(100) orthorhombic YAsO surface (Imm2, orthorhombic), d_slab = 7.8 Å by hybrid DFT (HSE06) => vacuum work function 3.42 eV
TiAl (P3m1), neutral Al-on-Ti antisite (site 5 of 5), 40-atom cell, Al-rich by hybrid DFT (HSE06) (remark: doubtful: it includes the strain energy of another functional's geometry) => formation enthalpy -0.09 eV
trigonal Nb3V2C2N3 (P3m1, trigonal), neutral nitrogen-site vacancy (v_N) (next to 3 Nb and 3 V), 40-atom simulation cell, with respect to the elemental phases by DFT (PBEsol) => formation enthalpy 3.51 eV
tetragonal CuCd6InO8 (P-42m, tetragonal) by DFT (r2SCAN) (remark: doubtful: it relaxed to a cell whose proportions differ from the given one's by over 8%) => average DOS within approximately ±0.4 eV of the Fermi level 0.154 states/eV per atom, degree of spin polarisation around EF -58.32 %, largest on-site spin moment 0.432 Bohr magnetons
monoclinic ScBi2S4Br (C2/m, monoclinic), neutral sulfur-on-bismuth antisite (S_Bi), 48-atom simulation cell, with respect to the elemental phases by MACE-MPA-0 (machine-learned potential) => formation enthalpy 2.55 eV
trigonal Hf6CN2 (P-31m, trigonal) by PET-OMAD-S (machine-learned potential) => bulk modulus B0 154 GPa
orthorhombic CuGaTe2 (Fdd2, orthorhombic) by DFT (r2SCAN) => unit-cell edge length a 8.534 Å, cell length b 8.538 Å, unit-cell parameter c 12.01 Å, theoretical density 5.899 g cm⁻³, mean nearest-neighbour distance 2.589 Å, average bond length from Ga to its 4 closest atoms 2.648 Å; vs observed: CuGaTe2 (chalcopyrite, I-42d): density = 5.95 g/cm³ (298 K)
cubic double perovskite Ba2ZnReO6 by r2SCAN-L => largest on-site spin moment 0.751 Bohr magnetons
tetragonal MnRh5Cu2 (I4/mmm, tetragonal) by DFT (PBEsol) => volume 12.8 Å3/atom
tetragonal CaFeIrP2 (I-4m2, tetragonal) by PET-OMat-S (machine-learned potential) => modulus of rigidity (Hill average) 69.52 GPa, Young's modulus (Voigt–Reuss–Hill average) 166.1 GPa, C11 243.6 GPa, C12 78.01 GPa, C13 49.41 GPa, C33 87.77 GPa
monoclinic Pb4Hf3TiO12 (Pm, monoclinic), aluminum dopant on a lead site (Al_Pb) (site 2 of 3), 12.5% Al-doped by optB88-vdW => net spin magnetization integrated over the cell 1.003 Bohr magnetons, largest on-site spin moment 0.736 Bohr magnetons
orthorhombic ordered Hg0.5Zn0.5S (Pmn21, orthorhombic) by hybrid DFT (HSE06) (remark: doubtful) => hole conductivity effective mass (directional harmonic mean) 0.365 m0